Computed values

| crystal | symmetry | system | functional | calculated band gap [eV] | expt. |
|---|---|---|---|---|---|
| Pd<sub>2</sub>AuSn<sub>2</sub> (11-20) | P3m1, no. 156 | film 4.4 angstroms in thickness | DFT-PBEsol | 0.0 | - |
| ordered Ga<sub>0.5</sub>Al<sub>0.5</sub>N (100) | Pmn2<sub>1</sub>, no. 31 | film 9.4 angstroms in thickness | DFT-PBE | 2.5 | - |
| Y<sub>2</sub>TaNbO<sub>8</sub> | P1, no. 1 | - | PBE0@PBE | 5.5 | - |
| 1T-tin diselenide | - | - | RPBE | 0.4 | band gap 1.0 eV (n-type) |
| wurtzite HgSe | P63mc | (11-20) surface, 4.4 Å film | DFT-r2SCAN | 1.7 | bulk HgSe (F-43m): band gap 0.0 eV (zero-gap material) |
| nickel monosilicide (NiSi) | - | thin film exposing the (001) face, approximately 11 Å thick, with Ge on the outermost Si sites | DFT (LDA) | 0.0 | - |
| silica (SiO<sub>2</sub>) | I-4, no. 82 | (110) facet, film 12.5 angstroms in thickness | DFT-PBE | 3.7 | bulk SiO2 (quartz, P3121): band gap 9.0 eV (approximate) |
| NbNiSi (110) | F-43m, no. 216 | film 4.0 angstroms in thickness | DFT-PBEsol | 0.0 | - |
| B<sub>3</sub>AlP<sub>2</sub>As<sub>2</sub> | Cm, no. 8 | - | GFN1-xTB (tight binding) | 0.6 | - |
| AuSn<sub>3</sub> (110) | P4/mmm, no. 123 | film 8.4 angstroms in thickness | DFT (LDA) | 0.0 | - |
| W<sub>2</sub>CoB<sub>2</sub> (100) | Immm, no. 71 | film 6.3 angstroms in thickness | DFT-PBE | 0.0 | - |
| BST50 (BaSrTi<sub>2</sub>O<sub>6</sub>) | I4mm, no. 107 | - | PW91 | 1.8 | Ba0.5Sr0.5TiO3 (alloy, Pm-3m): optical gap 3.96 eV (film) |